Simulation summary

According to rVV10, CoGa2S4 (P-3m1, No. 164) has a bulk modulus of 47 GPa.
At the DFT-PBEsol level, MnZnS2 (P3m1, No. 156) (ferromagnetic (0001) planes stacked antiferromagnetically) shows a largest spin moment on one atom of 4.233 μB and an energy relative to the ferromagnetic start of -23.82 meV per Mn atom.
According to DFT (r2SCAN), Ag9Al5Ga (R3, No. 146) has an energy of formation of 0.01 eV/atom.
According to GLLB-SC, AsH4Br (P4/nmm, No. 129) (remark: doubtful) has a hole mass (harmonic mean over directions) of 1.665 m_e.
At the rev-vdW-DF2 level, As4S3 (R-3m) shows an energy of formation of -0.14 eV/atom.
According to hybrid DFT (HSE06), ordered In0.2Ga0.2Al0.6Sb (R3m, No. 160) (+1.5% biaxial strain parallel to (0001)) has a lattice constant a of 4.481 Å, a lattice constant c of 53.63 Å, a density of 4.671 g/cm³, a mean distance to the nearest neighbour of 2.687 Å, a shortest distance from In to its first shell of neighbours of 2.784 Å and a longest distance from In to its first shell of neighbours of 2.829 Å.
At the HISS level, LuGe (Cmcm) (on the lattice of YGe) shows a density of states within about 0.2 eV of the Fermi level of 0.364 states/eV per atom, a mean Fermi velocity of 6.297 10⁵ m/s, a shear modulus (Hill average) of 49.25 GPa, a Young's modulus (Hill average) of 118.8 GPa, a Poisson's ratio (Hill average) of 0.206 and a longitudinal speed of sound in a polycrystal of 3.814 km/s.
At the DFT (r2SCAN) level, Lu3NbO7 (Pnma) shows a bulk modulus of 149 GPa.
At the MACE-MPA-0 (machine-learned potential) level, WPd6Au2 (C2/m) shows an energy of formation of -0.03 eV/atom.
According to r²SCAN+rVV10, CSe2 (P-3m1, No. 164) has a volume of 16.8 Å³/atom.
At the HSEsol+SOC level, ZrAu4 (I4/m, No. 87) (+2% biaxial strain parallel to (001)) shows a calculated band gap of 0.00 eV.
At the MS-PBEl level, L12 Ni3Si (+1% biaxial strain parallel to (110)) shows a volume of 10.5 Å³/atom.
According to DFT-PBEsol, Sn8GePb7 (P-4) (-1.6% biaxial strain in the (110) plane) (remark: doubtful) has an energy relative to the unstrained cell of 3.964 meV/atom.
At the TASK level, MgZn5Se2Te4 (P3m1) (-1.2% biaxial strain in the (0001) plane) shows a calculated band gap of 2.03 eV.
At the hybrid DFT (HSE06) level, BaB2PbO6 (R-3, No. 148) shows a calculated band gap of 3.70 eV.
According to DFT (r2SCAN), BaFeNiP2O8 (R3) has a volume of 12.1 Å³/atom.